Calculated properties

| Crystal | Space group | Functional | Ir-site bond length averaged over the 4 nearest neighbours [angstrom] |
|---|---|---|---|
| intermetallic Ti₂IrCu | P2₁/m, monoclinic | LDA | 2.524 |